Calculated properties

## SiHCl2 on the Si-terminated (110) surface of Mo5Si3
rev-vdW-DF2 results
d_min(Si–Mo), adsorbate Si to surface Mo: 2.43 Å
d_min(H–Mo), adsorbate H to surface Mo: 1.82 Å
Cl–Si bond length in the adsorbate: 2.09 Å
Si–H bond length in the adsorbate: 1.65 Å

## SiH3 adsorbed on Mo(110) precovered with 5.3 Cl per nm², 1.12 nm² cell
rev-vdW-DF2 results
remark: the layer rearranges into a higher form than its reference, and a lower one may exist
d_min(Si–Mo), adsorbate Si to surface Mo: 2.46 Å
d_min(H–Mo), adsorbate H to surface Mo: 1.81 Å
longest Si-H bond length in the adsorbate: 1.82 Å